First-principles data

Crystal	Symmetry	Case	Method	Remark	Result
c-Si	-	F_i–Au_Si center, charge +1, spin 1/2, about Cs symmetry, nucleus: Si with 4 Si at 2.34 to 2.36 Å, 5.79 Å from the atom with the most spin	r²SCAN on HSE06 geometries	-	∫(ρ↑ − ρ↓) dV over the atom's Voronoi cell 0.018 electrons
loss of chlorine from Al(N(CH3)2)3Cl* to form Al(N(CH3)2)3* and Cl* on aluminum-terminated Al3Ti(110)	-	-	r²SCAN+rVV10//rev-vdW-DF2	the same calculation in rev-vdW-DF2 missed its lab check	forward barrier Ea,fwd, referenced to the adsorbed reactant 0.88 eV
Bi adatom defect in free-standing monolayer MoTe2 (2H phase)	-	-	HSE06 hybrid DFT	such sites, shapes and spins missed their lab check	nearest-neighbour Bi–Te distance in charge state -1 2.71 Å; out-of-plane height of Bi above the monolayer's outer atomic plane in the -1 charge state 2.63 Å; net atomic charge of Bi from Bader analysis, charge state -1 -0.21 e
dissociation of adsorbed CH2CHCCH2 into adsorbed CH2CCHCH and H on Rh(111)	-	-	harmonic transition-state theory on RPBE//rev-vdW-DF2	-	log10(kf/s⁻¹) at 200 °C 8.0; log10(kf/s⁻¹) at 300 °C 8.9; log10(kf/s⁻¹) at 400 °C 9.5; log10 of the backward rate constant in site⁻¹ s⁻¹ at 300 °C and unit coverages 8.2
gas-phase reaction AlH(N(CH3)2)2 → AlH(N(CH3)2)(CH3N) + CH3	-	-	r²SCAN-D4//PBE0-D3(BJ)	not checked against measurements	ΔH_298K of reaction 324.2 kJ/mol
thermal ALD of NiAl on Al/Ni-terminated NiAl(110) from Ni(EtCp)2, then Al(CH3)2Cl, then H2	-	doses: 10 Pa for 2 s then 100 Pa for 10 s then 100 Pa for 10 s, with 5 s purges	a mean-field microkinetic model on optB88-vdW//rev-vdW-DF2 (worse than guessing on published processes)	this model missed its lab check; growth from the precursor alone may be false; the model has no sink for the precursor's carbon, so any that stays limits growth; unlimited, CVD-like growth from an endless supply of gas, off the film's composition, with solid C favoured	net growth per cycle (GPC) of Al at 300 °C 0.36 atoms/nm²; net growth per cycle (GPC) of Ni at 300 °C 0.24 atoms/nm²
amorphous InGaZnO4 (cooled at 3 K/ps)	-	O atom (bonded to 1 In, 1 Ga and 1 Zn; 2.86 Å from the defect) at an O vacancy holding one H (charge -1; as H on metal; the missing O was bonded to 3 In; nearest metals In at 1.9 Å, In at 1.9 Å, In at 2.0 Å, Zn at 2.9 Å and Ga at 3.5 Å)	r2SCAN meta-GGA	not checked against measurements; a learned potential made the glass; metals trap two of the electrons, and in HSE06 such forms are almost never as stable as charge +1; includes a lasting rearrangement of the glass; without the cell's charged background, about 0.2 eV higher per unit of positive charge; with the core hole its sign may differ	initial-state ΔBE(O 1s) vs. the O mean in the defect-free film -0.30 eV; defect-induced initial-state shift in the O 1s binding energy of the same atom 0.10 eV
the reaction Rh(CH3C(O)CHC(CH2)O)(acac)* → Rh(acac)* + CH3C(O)CHC(CH2)O* on Si-terminated MnP-type RhSi(011) (axes b < a < c)	-	acac: acetylacetonate	harmonic transition-state theory on RPBE//rev-vdW-DF2	the surface itself rearranges; the saddle is mainly another motion than the bond's breaking	log10(kf/s⁻¹) at 200 °C 9.9; log10(kf/s⁻¹) at 300 °C 10.3; log10(kf/s⁻¹) at 400 °C 10.5; log10 of the backward rate constant in site⁻¹ s⁻¹ at 300 °C and unit coverages 2.8
Li + Br system (two neutral atoms in free space)	-	collision: head-on, energy: CM frame, electronic state: lowest found	scalar-relativistic LDA	not checked against measurements	minimum interatomic separation R_min in a collision at 1000 eV 0.2845 Å; minimum interatomic separation R_min in a collision at 3000 eV 0.1677 Å
a Si dangling bond (backed by two Si and one O) near the interface of HfO2/SiO2 on Si(001)	-	0.6 Å into the Si from interface 1, the upper (001) face of Si against SiO2, total charge 0, reaction: Si-H + HCl → Si-Cl + H2	RPBE	one path at one site in one model; the products have a lower arrangement; not checked against measurements	back-reaction barrier, Eb,rev 1.77 eV; energy of the final state relative to the initial state 1.02 eV
substitutional Zr on the Hf site at the 90° head-to-tail (011) domain wall of orthorhombic Pca2_1 Hf0.5Zr0.5O2	-	a twin that exchanges b and c, by the operation (a,c,b), cations ordered in planes that alternate along a, charge 0, defect at (0, 0, 0) of the non-polar parent's cell, one defect per 75 Å² of wall	HSE06 on r²SCAN+rVV10 geometries	not checked against measurements	binding energy of the defect to the domain wall, positive for attraction 0.003 eV; absolute difference in defect energy between the two domains 0.001 eV
2H-Se2W	-	O_Se–O_Se center, 2H polytype, at the measured lattice, charge 0, atom: Se with 3 W at 2.52 to 2.55 Å and 1 O at 3.23 Å, 3.2 Å from the defect	r²SCAN ΔSCF	such values missed their lab check, which had only other elements	binding-energy shift of the Se 3d photoemission peak from its position in the defect-free material 0.05 eV; Se 3d BE shift due to initial-state effects, relative to the perfect lattice 0.04 eV; core-hole screening component of the selenium 3d XPS chemical shift vs. the defect-free crystal 0.01 eV
hexagonal La2O3	P-3m1	O_i–O_i center, ground-state configuration in each charge state	DD-r²SCAN	not checked against measurements	defect relaxation volume in charge state -4 at EF = E_VBM 30.5 Å^3; relaxation volume for q = -4, EF at the CBM 28.5 Å^3; formation energy shift per percent of tensile biaxial (001) strain, q = -4, at EF = EV -324 meV/%; strain sensitivity of the defect formation energy under [100] uniaxial tensile stress, signed minimum over orientations (q = -4, Fermi level at VBM) -100 meV/%; max. dE_f/dε over orientations (uniaxial stress ∥ [100], tensile ε > 0, q = -4, EF = E_VBM) 13 meV/%
conversion of [AlF2(OH)(H2O)3] (OC-6, S = 0) into [AlF2(OH)(H2O)2] (TBPY-5, S = 0) under aqueous conditions	-	water gained or lost referenced to the liquid	r²SCAN-D4/SMD//B3LYP-D4 with no outer waters	not checked against measurements	standard Gibbs free energy change at 25 °C -8.0 kJ/mol
amorphous indium gallium oxide with an atomic In:Ga ratio of 1:1	-	In atom (with a share of the trapped electrons; neighbours O at 2.17, 2.21, 2.23 and 2.29 Å; nearest metal In at 2.87 Å; 1.83 Å from the defect) at an O vacancy (charge 0; the missing O was bonded to 2 In and 1 Ga; nearest metals In at 1.6 Å, In at 1.8 Å, Ga at 2.2 Å, Ga at 3.6 Å and Ga at 3.7 Å)	r2SCAN meta-GGA	such values missed their lab check, which had only other elements; a learned potential made the glass	C_Q (e²qQ/h) of ¹¹⁵In -268 MHz; EFG asymmetry parameter η 0.70
gaseous GaCl(PH3)⁺	-	doublet, cation of: chloro(phosphine)gallium	ωB97X-D3(BJ)	-	Ga partial atomic charge (Hirshfeld) 0.56 e; Cl partial atomic charge (Hirshfeld) -0.10 e; phosphine ligand charge (Hirshfeld) 0.54 e; Hirshfeld spin population on the Ga atom 0.68; Hirshfeld spin population on the Cl atom 0.13; Hirshfeld spin population on the PH₃ ligand 0.18
near-interfacial H_i defect in an a-Al2O3/a-InGaZnO4 stack	-	1.7 Å inside a-InGaZnO4 from interface 1, coordinated by 1 O (q = +1) or by 1 Ga and 1 In (q = -1), EF = EV of a-InGaZnO4, H2 molecule reference	r2SCAN meta-GGA	one site in one model; not checked against measurements	formation energy of the +1 charge state -2.25 eV
gas-phase silyl-transfer TS leading from the reactants Al(CH3)2Cl and SiH4 to the products Al(SiH3)(CH3)Cl and CH4	-	S = 0 pathway	ωB97X-D3(BJ)	-	bond-forming H···C distance 1.51 Å; MBO of the forming H–C bond 0.31
substitutional Sn on Cu sites at the θ-CuAl2 (101)[010] symmetric tilt boundary	-	1.08 at/nm² of solute	r²SCAN + Landauer transport	this method missed its lab check on pure metals' clean boundaries; a lower structure of the clean boundary exists; may not be converged	additional specific resistance due to the solute 0.119 fΩ m²; resistance-area product 0.787 fΩ m²; average reflection probability R 43.5 %; G/A (Landauer) 0.5521 ×10¹⁵ S/m²
rutile TiO2 with 2 Al for Ti and 1 O vacancy in 16 formula units	-	lowest arrangement found, (100) film clamped to the lattice of RuO2, space group P1	r²SCAN+rVV10	not checked against measurements; the rutile cell can't hold a distortion that may lower it	effective coordination number of Ti 5.2; Δr_max(Ti) from the ideal site 0.45 Å; Δr_max(O) from the ideal site 0.20 Å
CSi	P63mc	(6,2) DSSF on (0001), polytype 4H, Zhdanov numbers along the outward normal of the Si face, compressed by 3% along the plane normal, with the work term for that constant stress, one fault per 49 Å	TASK on r²SCAN geometries	not checked against measurements	theoretical bandgap narrowing 0.868 eV; valence-band offset relative to the perfect crystal (positive when the edge is higher) 0.023 eV; conduction band offset relative to the perfect crystal (positive upward) -0.845 eV
amorphous TiO2 surface with an OH density of 4.1 nm⁻²	-	reaction C4H12NOSi* + H2O → C4H13NOSi + OH* at a full inhibitor layer of bis(dimethylamino)dimethylsilane (bound by SiMe2(NMe2)2 + H* → SiC4H12N* + C2H7N; 2.0 per nm²), 1.46 nm² surface unit cell, gas-phase pressure of 10 Pa	transition-state theory on rev-vdW-DF2//r²SCAN+rVV10	r2SCAN+rVV10 missed its lab check on layers' densities and losses; a higher saddle may lie on the way; one patch of a glass that a learned potential made	Arrhenius parameter Ea for the rate constant from the adsorbed state at 250 °C 0.97 eV; log10(k/s⁻¹) from the adsorbed state at 250 °C 2.9; log10 of the reverse rate constant in s⁻¹ at 250 °C 5.3; log10 of the fraction of impinging molecules that react at 250 °C -8.9
amorphous indium gallium zinc oxide with an atomic ratio of In:Ga:Zn = 1:3:6	-	Zn atom (bonded to 4 O; 3.94 Å from the defect) at interstitial H (charge +1; as a hydroxyl; nearest metals Ga at 2.4 Å, In at 2.6 Å, In at 2.6 Å, Zn at 2.7 Å and Zn at 2.9 Å)	r2SCAN meta-GGA	such values missed their lab check; a learned potential made the glass	zinc-67 quadrupolar coupling C_Q 15.9 MHz; EFG asymmetry parameter η 0.78
Sn on Ga's site with added H near the interface of amorphous HfO2 on amorphous InGa3Zn2O8	-	6.3 Å into the amorphous InGa3Zn2O8 from interface 1	r2SCAN meta-GGA	one site in one model; not checked against measurements	dissociation energy for release of a free H atom, EF = E_VBM of a-InGa3Zn2O8 4.62 eV; binding energy with respect to atomic H (positive = exothermic binding) at EF = EV + Eg/2 of amorphous InGa3Zn2O8 3.76 eV; energy gain on capture of a free H atom (positive if bound), Fermi level at the a-InGa3Zn2O8 conduction band minimum 2.91 eV
amorphous SiO2 surface with an OH density of 4.1 nm⁻²	-	reaction O-H* + MoCp2H2 → O-MoH(C5H5)2* + H2 (MoCp2H2 = bis(cyclopentadienyl)dihydridomolybdenum) at a full inhibitor layer of bis(dimethylamino)dimethylsilane (bound by SiMe2(NMe2)2 + H* → SiC4H12N* + C2H7N; 2.1 per nm²), lateral cell area: 1.45 nm²	optB88-vdW//r²SCAN+rVV10	not checked against measurements; one patch of a glass that a learned potential made; the slab has a lower form	reaction energy with the products still adsorbed, referenced to the separated reactants -0.03 eV
OH-terminated amorphous HfO2 (6.7 OH nm⁻²)	-	surface Hf atom (bonded to 6 O, and to N of the adsorbate; 3.0 Å below the adsorbate-free surface's top heavy atom) beside intact adsorbed aniline, at a coverage of 0.84/nm²	r²SCAN ΔSCF on r²SCAN+rVV10 geometries	its lab check passed, but had no case like this; one small patch, and a learned potential made the glass; its calibration, in a metal, may not carry over; less sure for a transition metal in a compound	Hf 4f7/2 core-electron binding energy (CEBE) from the adsorbate-free substrate's vacuum level on a scale anchored to one measured line 20.84 eV
amorphous indium gallium zinc oxide with an atomic ratio of In:Ga:Zn = 5:1:6	-	In atom (bonded to 6 O at 2.11 to 2.29 Å), melt-quench model no. 2, without defects	r²SCAN with semicore states	such values missed their lab check, which had only other elements; a learned potential made the glass	C_Q (e²qQ/h) of ¹¹⁵In -112 MHz
the gas-phase dissociation GeCl3 → GeCl2 + Cl	-	-	CCSD(T)//ωB97X-D3(BJ)	not checked against measurements	bond dissociation energy (BDE) at 0 K 1.88 eV
Cl⁺ fragment ion production via e⁻ + GaCl3(CO) → GaCl2(CO) + Cl⁺ + 2e⁻ in the gas phase	-	-	PBE0-D3(BJ)//ωB97X-D3(BJ)	not checked against measurements	thermodynamic threshold energy at 0 K 17.18 eV
gas-phase reaction GeCl(NMe2)3 → Ge(NMe2)3 + Cl	-	-	a collision-limit estimate on PBE0-D3(BJ)	not checked against measurements	upper-limit estimate of log10(k∞ / s⁻¹) at T = 200 °C -27.8; upper-limit estimate of log10(k∞ / s⁻¹) at T = 300 °C -20.0; upper-limit estimate of log10(k∞ / s⁻¹) at T = 400 °C -14.5
amorphous Si3N4 with 4.3 NH2 and 4.3 NH per nm²	-	reaction N-H* + AlHMe2 → N-AlHMe* + CH4 (AlHMe2 = hydridodimethylaluminium), 1.16 nm² cell, gas at 10 Pa	transition-state theory on ωB97M-V//r²SCAN+rVV10	r2SCAN+rVV10 missed its lab check on sticking probabilities; a higher saddle may lie on the way; its edge-sharing tetrahedra may be unusually reactive; one patch of a glass that a learned potential made; the slab has a lower form; with estimated vibrations	log10(k/s⁻¹) from the adsorbed state at 250 °C 0.6
Ca5Pt2	C2/c	r2SCAN structure, axes b < c < a	r²SCAN + Boltzmann transport with a constant relaxation time	this method missed its lab check on Hall coefficients for a constant mean free path	ordinary ⟨RH⟩ (295 K, B → 0, orientation average) -2.83 ×10⁻¹⁰ m³/C